Calculated properties

According to PET-OMAD-S (machine-learned potential), tetragonal VAgAl2 in P4/mmm has a lowest Γ-point phonon frequency excluding acoustic modes (imaginary reported as negative) of 73.59 cm⁻¹. At the PBEsol level, orthorhombic Co2RhNi3Mg6 in Immm (+2% isotropic strain within the (001) plane) shows a lowest Γ-point phonon frequency excluding acoustic modes (imaginary reported as negative) of 64.19 cm⁻¹. According to PBEsol, tetragonal Co2NiMgN in P4/mmm has a lowest Γ-point phonon frequency excluding acoustic modes (imaginary reported as negative) of 162.0 cm⁻¹. At the PBEsol level, tetragonal ordered LiCl0.5I0.5 in I-42d (-1.5% isotropic strain within the (001) plane) shows a lowest Γ-point phonon frequency excluding acoustic modes (imaginary reported as negative) of 52.49 cm⁻¹, an average electronic part of the relative permittivity of 3.044, a static refractive index n(0) averaged over directions of 1.745 and a birefringence (ne − no) of 0.011. According to EAM (force field), tetragonal AuAg3 in I4/mmm (-3% biaxial strain in (001), no Poisson relaxation) has a lowest Γ-point phonon frequency excluding acoustic modes (imaginary reported as negative) of 112.1 cm⁻¹. According to PBEsol, tetragonal cuprous mercuric iodide has a lowest Γ-point phonon frequency excluding acoustic modes (imaginary reported as negative) of 38.51 cm⁻¹. According to r2SCAN, MnNi4 in Immm has a lowest Γ-point phonon frequency excluding acoustic modes (imaginary reported as negative) of 134.1 cm⁻¹. At the PBEsol level, CsRbOsO4 in I-4 shows a lowest Γ-point phonon frequency excluding acoustic modes (imaginary reported as negative) of 48.43 cm⁻¹, an average electronic part of the relative permittivity of 2.521 and a static refractive index n(0) averaged over directions of 1.588. At the r2SCAN level, NiCu2In4 in R-3m shows a lowest Γ-point phonon frequency excluding acoustic modes (imaginary reported as negative) of 75.09 cm⁻¹. At the PBEsol level, tetragonal BaSrLa4Ca2O10 in I422 shows a lowest Γ-point phonon frequency excluding acoustic modes (imaginary reported as negative) of -76.75 cm⁻¹, an average electronic part of the relative permittivity of 4.661, a static refractive index n(0) averaged over directions of 2.159 and a birefringence (ne − no) of -0.028. At the r2SCAN level, chalcopyrite copper indium sulfide (+1% isotropic strain within the (001) plane) shows a lowest Γ-point phonon frequency excluding acoustic modes (imaginary reported as negative) of 71.90 cm⁻¹. According to r2SCAN, tetragonal AgCu2PS4 in I-42m has a lowest Γ-point phonon frequency excluding acoustic modes (imaginary reported as negative) of 35.16 cm⁻¹, an average electronic part of the relative permittivity of 8.021 and a static refractive index n(0) averaged over directions of 2.832.